Computed values

PET-MAD-S 1.6 (machine-learned potential) run on In6As2SeS3 in C2, No. 5 finished: elastic-constant Debye temperature TD = 256.9 K
PBEsol run on Pb5S3Se2 in Immm finished: elastic-constant Debye temperature TD = 220.2 K
HISS run on Zr2InAl in P4/mmm finished: elastic-constant Debye temperature TD = 376.6 K
PET-MAD-S 1.6 (machine-learned potential) run on ScCu3AuSn in R3m, No. 160 finished: elastic-constant Debye temperature TD = 256.2 K